Within r2SCAN+rVV10, the thallium plutonium chloride Tl2PuCl6 (C2/m) is found to have an electron DOS mass m_de of 7.7 m₀, an effective density of states for electrons at T = 300 K of 5.4e+20 per cm³, a separation between the lowest conduction band and the next one of the same spin of 0.25 eV, a separation between E_c↑ and E_c↓ of 1.04 eV, a hole mass of 11 m₀ and an effective hole mass for density of states calculations of 7.3 m₀. Ca4NpN5 (I4/m) was studied in r²SCAN, where its electron DOS mass m_de equals 19 m₀, its effective density of states for electrons at T = 300 K equals 2.1e+21 per cm³, its energy separation to the next conduction band equals 0.39 eV, its hole mass equals 2.6 m₀, its effective hole mass for density of states calculations equals 8.2 m₀ and its N_V (300 K) equals 5.9e+20 per cm³. C13H13AgN2O2S (P-1) was studied in r2SCAN+rVV10, where its electron DOS mass m_de equals 4.4 m₀, its effective density of states for electrons at T = 300 K equals 2.3e+20 per cm³, its energy separation to the next conduction band equals 0.29 eV, its hole mass equals 2.2 m₀, its effective hole mass for density of states calculations equals 5.0 m₀ and its N_V (300 K) equals 2.8e+20 per cm³. Cu3P8S6Cl3 (Pnma) was studied in r²SCAN, where its electron DOS mass m_de equals 5.7 m₀, its effective density of states for electrons at T = 300 K equals 3.4e+20 per cm³, its energy separation to the next conduction band equals 0.00 eV, its hole mass equals 1.5 m₀, its effective hole mass for density of states calculations equals 2.1 m₀ and its N_V (300 K) equals 7.6e+19 per cm³. the rubidium chromium iodide RbCrI3 (C2/c) was studied in r2SCAN+U+rVV10, where its electron DOS mass m_de equals 5.0 m₀, its effective density of states for electrons at T = 300 K equals 2.8e+20 per cm³, its separation between the lowest conduction band and the next one of the same spin equals 0.00 eV, its separation between E_c↑ and E_c↓ equals 0.02 eV, its hole mass equals 5.6 m₀ and its effective hole mass for density of states calculations equals 4.6 m₀. C8H13NO3S (P21) was studied in r2SCAN+rVV10, where its electron DOS mass m_de equals 4.3 m₀, its effective density of states for electrons at T = 300 K equals 2.2e+20 per cm³, its energy separation to the next conduction band equals 0.00 eV, its hole mass equals 5.0 m₀, its effective hole mass for density of states calculations equals 7.6 m₀ and its N_V (300 K) equals 5.2e+20 per cm³. Within r²SCAN, ZrHfSi2O8 (I-4m2) is found to have an electron DOS mass m_de of 6.5 m₀, an effective density of states for electrons at T = 300 K of 4.2e+20 per cm³, an energy separation to the next conduction band of 0.50 eV, a hole mass of 2.4 m₀, an effective hole mass for density of states calculations of 3.5 m₀ and a N_V (300 K) of 1.6e+20 per cm³. Ag8SiS6 (Pmn21) was studied in r²SCAN, where its electron DOS mass m_de equals 0.18 m₀, its effective density of states for electrons at T = 300 K equals 1.9e+18 per cm³, its energy separation to the next conduction band equals 1.64 eV, its hole mass equals 1.7 m₀, its effective hole mass for density of states calculations equals 3.2 m₀ and its N_V (300 K) equals 1.4e+20 per cm³. wadeite-type ZrRb2Si3O9 was studied in r²SCAN, where its electron DOS mass m_de equals 0.59 m₀, its effective density of states for electrons at T = 300 K equals 1.1e+19 per cm³, its energy separation to the next conduction band equals 0.09 eV, its hole mass equals 5.4 m₀, its effective hole mass for density of states calculations equals 11 m₀ and its N_V (300 K) equals 8.8e+20 per cm³. Within r2SCAN+U, the cesium lutetium iron oxide CsLuFeO3 (Cmcm) is found to have an electron DOS mass m_de of 0.77 m₀, an effective density of states for electrons at T = 300 K of 1.7e+19 per cm³, a separation between the lowest conduction band and the next one of the same spin of 0.15 eV, a hole mass of 2.8 m₀, an effective hole mass for density of states calculations of 4.8 m₀ and a N_V (300 K) of 2.6e+20 per cm³. Within r²SCAN, the barium gallium oxide Ba3Ga4O9 (P-1) is found to have an electron DOS mass m_de of 0.39 m₀, an effective density of states for electrons at T = 300 K of 6.1e+18 per cm³, an energy separation to the next conduction band of 1.55 eV, a hole mass of 11 m₀, an effective hole mass for density of states calculations of 10 m₀ and a N_V (300 K) of 8e+20 per cm³. Within r2SCAN+U, the manganese plutonium oxide Mn2PuO6 (Pnnm) is found to have an electron DOS mass m_de of 1.3 m₀, an effective density of states for electrons at T = 300 K of 3.7e+19 per cm³, a separation between the lowest conduction band and the next one of the same spin of 0.00 eV, a separation between E_c↑ and E_c↓ of 1.41 eV, a hole mass of 0.70 m₀ and an effective hole mass for density of states calculations of 0.90 m₀. C10H10F2O6 (P-1) was studied in r2SCAN+rVV10, where its electron DOS mass m_de equals 13 m₀, its effective density of states for electrons at T = 300 K equals 1.1e+21 per cm³, its energy separation to the next conduction band equals 0.00 eV, its hole mass equals 7.5 m₀, its effective hole mass for density of states calculations equals 7.7 m₀ and its N_V (300 K) equals 5.3e+20 per cm³. Within r²SCAN, the cesium protactinium nitride CsPaN2 (R-3m) is found to have an electron DOS mass m_de of 1.6 m₀, an effective density of states for electrons at T = 300 K of 5e+19 per cm³, an energy separation to the next conduction band of 1.14 eV, a hole mass of 0.85 m₀, an effective hole mass for density of states calculations of 3.0 m₀ and a N_V (300 K) of 1.3e+20 per cm³. Within r²SCAN, BiSr2SbO6 (P21/c) is found to have an electron DOS mass m_de of 0.48 m₀, an effective density of states for electrons at T = 300 K of 8.2e+18 per cm³, an energy separation to the next conduction band of 0.09 eV, a hole mass of 1.2 m₀, an effective hole mass for density of states calculations of 2.6 m₀ and a N_V (300 K) of 1e+20 per cm³. Within r²SCAN, Ba2Cu2HfS5 (C2/m) is found to have an electron DOS mass m_de of 0.73 m₀, an effective density of states for electrons at T = 300 K of 1.6e+19 per cm³, an energy separation to the next conduction band of 1.37 eV, a hole mass of 0.80 m₀, an effective hole mass for density of states calculations of 0.88 m₀ and a N_V (300 K) of 2.1e+19 per cm³. Within r2SCAN+U, the bismuth zinc chromium oxide BiZnCrO5 (P21/c) is found to have an electron DOS mass m_de of 4.9 m₀, an effective density of states for electrons at T = 300 K of 2.7e+20 per cm³, a separation between the lowest conduction band and the next one of the same spin of 0.00 eV, a separation between E_c↑ and E_c↓ of 0.88 eV, a hole mass of 5.5 m₀ and an effective hole mass for density of states calculations of 6.0 m₀. Ag4BrCl2F (Pmn21) was studied in r2SCAN+rVV10, where its electron DOS mass m_de equals 0.36 m₀, its effective density of states for electrons at T = 300 K equals 5.5e+18 per cm³, its energy separation to the next conduction band equals 1.11 eV, its hole mass equals 1.1 m₀, its effective hole mass for density of states calculations equals 3.4 m₀ and its N_V (300 K) equals 1.6e+20 per cm³. Within r2SCAN+rVV10, C10H10N8Ni (P-1) is found to have an electron DOS mass m_de of 9.9 m₀, an effective density of states for electrons at T = 300 K of 7.8e+20 per cm³, a separation between the lowest conduction band and the next one of the same spin of 0.14 eV, a hole mass of 35 m₀, an effective hole mass for density of states calculations of 12 m₀ and a N_V (300 K) of 1.1e+21 per cm³. Within r2SCAN+U, FeBa2TeO6 (C2/m) is found to have an electron DOS mass m_de of 0.56 m₀, an effective density of states for electrons at T = 300 K of 1e+19 per cm³, a separation between the lowest conduction band and the next one of the same spin of 0.66 eV, a hole mass of 18 m₀, an effective hole mass for density of states calculations of 9.0 m₀ and a N_V (300 K) of 6.7e+20 per cm³. Within r2SCAN+rVV10, the cesium sodium zirconium sulfide CsNaZrS3 (Cmcm) is found to have an electron DOS mass m_de of 1.1 m₀, an effective density of states for electrons at T = 300 K of 2.7e+19 per cm³, an energy separation to the next conduction band of 1.07 eV, a hole mass of 1.3 m₀, an effective hole mass for density of states calculations of 2.8 m₀ and a N_V (300 K) of 1.2e+20 per cm³. Within r2SCAN+rVV10, the sodium lithium bromide Na4LiBr5 (C2/m) is found to have an electron DOS mass m_de of 0.33 m₀, an effective density of states for electrons at T = 300 K of 4.8e+18 per cm³, an energy separation to the next conduction band of 2.02 eV, a hole mass of 2.3 m₀, an effective hole mass for density of states calculations of 5.5 m₀ and a N_V (300 K) of 3.3e+20 per cm³. Within r²SCAN, the sodium tin fluoride Na2SnF4 (C2/c) is found to have an electron DOS mass m_de of 1.1 m₀, an effective density of states for electrons at T = 300 K of 2.9e+19 per cm³, an energy separation to the next conduction band of 0.37 eV, a hole mass of 6.3 m₀, an effective hole mass for density of states calculations of 14 m₀ and a N_V (300 K) of 1.4e+21 per cm³. Within r²SCAN, the scandium vanadium oxide ScVO4 (Cmcm) is found to have an electron DOS mass m_de of 1.3 m₀, an effective density of states for electrons at T = 300 K of 3.8e+19 per cm³, an energy separation to the next conduction band of 0.36 eV, a hole mass of 2.4 m₀, an effective hole mass for density of states calculations of 8.3 m₀ and a N_V (300 K) of 6e+20 per cm³.